DFT results

Q: What does DD-RSH-CAM give for cubic TiRhP in #216?
A: The calculated bandgap is 1.55 eV.

Task: estimate the HISS+SOC result for monoclinic ZnInGaHfN₄ in #6.
Answer: calculated bandgap 2.33 eV

Task: estimate the PBEsol result for rhombohedral InGa₄PAs₄ in #160 (pressure: 2 GPa).
Answer: calculated bandgap 0.20 eV

Task: estimate the HSEsol result for orthorhombic Zr₄CN in #65.
Answer: calculated bandgap 0.00 eV

Q: What does HSE06 give for monoclinic LaNi₃ZnAl in #10?
A: The calculated bandgap is 0.00 eV.

Q: What does HSE06 give for AlZr2Au3 in P4/mmm?
A: The calculated bandgap is 0.00 eV.

Task: estimate the LDA result for orthorhombic indium arsenate (InAsO₄) in #20.
Answer: calculated bandgap 2.34 eV

Task: estimate the HSE06 result for hexagonal Ti₄C₂PS in #187.
Answer: calculated bandgap 0.00 eV